Calculated properties

HSE06 predicts that H interstitial near the Si(111) interface with SiO₂ (0.1 Å inside a-SiO₂ from interface 2, Si coordination number 2 (q = +1) and 1 (q = -1)) (remark: one site in one model; a metastable level; this method missed its lab check; includes rebonding) has an E − Ev of Si for the vertical -1 → 0 transition of 0.27 eV, a relaxation energy after the vertical transition from charge -1 to 0 of 0.60 eV and a ΔQ = (Σ mi ΔR_i²)^½ between charge states 0 and -1 of 4.8 amu^½ Å. HSE06 predicts that an O vacancy near the interface of HfO₂/SiO₂ on the (001) surface of Si (0.1 Å into the amorphous HfO2 from interface 2, the first interface of SiO2 with HfO2, at a site bonded to 2 Hf + 1 Si) (remark: one site in one model; one charge is only metastable; the glass itself may hold the carrier; a nearby site is lower; a lower state of another sort isn't counted; not converged with the cell's size; this method missed its lab check; includes rebonding) has an E − Ev of Si for the vertical -1 → 0 transition of 0.35 eV, a relaxation energy after the vertical transition from charge -1 to 0 of 1.14 eV and a ΔQ = (Σ mi ΔR_i²)^½ between charge states 0 and -1 of 4.6 amu^½ Å.